Simulation summary

formula & space group & case & functional & remark & result \\
\hline
amorphous Al2O3 on amorphous SiO2 & - & Al atom (bonded to 4 O at 1.71 to 1.86 Å; 2.8 Å from the defect's centre; 0.7 Å into the amorphous Al2O3 from the interface) at an O vacancy (charge +2; 0.5 Å into the amorphous Al2O3 from the interface) in a stack & HSE06 ΔSCF & atoms' shifts narrowly missed their lab check; one small model of the interface; includes a wider rearrangement of the stack; the frozen core made Al's shifts 12% off in test molecules & E$_{B}$(Al 2p, with defect) − E$_{B}$(Al 2p, same atom without defect) 1.28 eV \\
a-Al$_{2}$O$_{3}$ on a-InGa$_{3}$Zn$_{2}$O$_{8}$ & - & Al atom (bonded to 4 O at 1.73 to 1.80 Å; 3.3 Å from the defect's centre; 2.2 Å into the amorphous Al2O3 from the interface) at an O vacancy (charge 0; 1.2 Å into the amorphous Al2O3 from the interface) in a stack & r2SCAN ΔSCF on HSE06 geometries & atoms' shifts narrowly missed their lab check; one small model of the interface; includes a wider rearrangement of the stack; atoms move off their sites; the frozen core made Al's shifts 12% off in test molecules & E$_{B}$(Al 2p, with defect) − E$_{B}$(Al 2p, same atom without defect) 0.47 eV \\
Si$_{3}$N$_{4}$/Al$_{0.25}$Ga$_{0.75}$N structure with polar interfaces & - & Al atom (bonded to 1 H at 1.76 Å and 4 N at 1.93 to 1.98 Å; bonded to the added H; 5.8 Å into the Al0.25Ga0.75N from the interface at the metal face (0001) of Al0.25Ga0.75N) at interstitial H (charge -1; 5.1 Å into the Al0.25Ga0.75N from the interface at the metal face (0001) of Al0.25Ga0.75N) in a stack & PBEsol ΔSCF on HSE06 geometries & atoms' shifts narrowly missed their lab check; one small model of the interface; the frozen core made Al's shifts 12% off in test molecules & shift in the aluminum 2p core-electron binding energy from its mean inside the pristine Al$_{0.25}$Ga$_{0.75}$N -0.65 eV; Al 2p binding energy shift due to initial-state effects, relative to the line averaged over the Al$_{0.25}$Ga$_{0.75}$N interior before the defect is introduced -0.53 eV; final-state shift ΔE$_{fin}$(Al 2p) relative to the defect-free Al$_{0.25}$Ga$_{0.75}$N interior mean -0.12 eV \\
ZrSiO4 & I41/amd & Al on Si's site next to interstitial H, charge 0, atom: Al with 4 O at 1.70 to 1.80 Å, part of the defect & HSE06 ΔSCF on r2SCAN geometries & such values missed their lab check, which had only other elements & Al 2p BE shift referenced to the aluminum-on-silicon defect with charge -1 0.82 eV \\
cubic Y$_{2}$O$_{3}$ & - & Ca$_{\mathrm{Y}}$–Al$_{\mathrm{Y}}$ center, charge -1, on the Y site with 6 O at 2.25 to 2.33 Å, atom: Al with 4 O at 1.85 to 1.88 Å, part of the defect & PBEsol ΔSCF on r2SCAN geometries & such values missed their lab check, which had only other elements & Al 2p BE shift referenced to the aluminum-on-yttrium defect with charge 0 -0.37 eV \\
monoclinic HfO$_{2}$ & P2$_{1}$/c & Cu$_{\mathrm{i}}$–Al$_{\mathrm{Hf}}$ center, charge 0, atom: Al with 5 O at 1.79 to 2.04 Å and 1 Cu at 2.42 Å, part of the defect & PBEsol ΔSCF on r2SCAN geometries & such values missed their lab check, which had only other elements & Al 2p BE shift referenced to the aluminum-on-hafnium defect with charge -1 -0.02 eV \\
amorphous Al$_{2}$O$_{3}$ sandwiched between Mo(110) electrodes with 6.2 additional O atoms/nm² & - & added Al atom (bonded to 3 O at 1.84 to 1.90 Å and 1 Mo at 2.75 Å; 1.0 Å outside the electrode's outer plane) at Al on Mo's site (1.0 Å outside the electrode's outer plane) in a stack & LAK ΔSCF on r2SCAN geometries & atoms' shifts narrowly missed their lab check; one small model of the interface; the stack has a lower, rebuilt form; the shift's zero is unsure by a few tenths of an eV; the frozen core made Al's shifts 12% off in test molecules & Al 2p CLS vs. the mean BE 3–5.5 Å from the metal in defect-free a-Al$_{2}$O$_{3}$ -1.59 eV \\
wurtzite AlN & P6$_{3}$mc & V$_{\mathrm{N}}$–Ge$_{\mathrm{Al}}$ center, charge -2, atom: Al with 3 N at 1.88 to 1.91 Å and 1 Ge at 2.36 Å, 2.4 Å from the defect & r2SCAN ΔSCF & such values missed their lab check, which had only other elements & ΔBE(Al 2p) vs. defect-free bulk -1.61 eV; initial-state contribution to the Al 2p core-level shift relative to the perfect crystal -1.14 eV; screening contribution to the Al 2p binding-energy shift with respect to the pristine crystal -0.47 eV \\
zincblende AlAs & F$\bar{4}$3m & Sn$_{\mathrm{Al}}$ defect, charge +1, atom: Al with 4 As at 2.45 to 2.47 Å, 4.1 Å from the defect & HSE06 ΔSCF on r2SCAN geometries & such values missed their lab check, which had only other elements; one k-point can split like atoms by about 0.3 eV & ΔBE(Al 2p) vs. defect-free bulk 0.33 eV \\
Al$_{2}$O$_{3}$-on-germanium system with (001) substrate orientation & - & Al atom (bonded to 5 O at 1.79 to 1.98 Å; 3.4 Å from the defect's centre; 2.9 Å into the amorphous Al2O3 from the interface) at a Ge dangling bond (backed by three Ge) (charge +1; 0.3 Å into the Ge from the interface) in a stack & HSE06 ΔSCF & atoms' shifts narrowly missed their lab check; one small model of the interface; includes a wider rearrangement of the stack; the frozen core made Al's shifts 12% off in test molecules & E$_{B}$(Al 2p, with defect) − E$_{B}$(Al 2p, same atom without defect) 1.11 eV \\
alpha-Al$_{2}$O$_{3}$ & R$\bar{3}$c & Si$_{\mathrm{Al}}$–N$_{\mathrm{O}}$ center, charge -2, atom: Al with 5 O at 1.77 to 2.13 Å and 1 N at 1.91 Å, 1.9 Å from the defect & r2SCAN ΔSCF & such values missed their lab check, which had only other elements & ΔBE(Al 2p) vs. defect-free bulk -1.39 eV; initial-state contribution to the Al 2p core-level shift relative to the perfect crystal -1.30 eV; screening contribution to the Al 2p binding-energy shift with respect to the pristine crystal -0.09 eV \\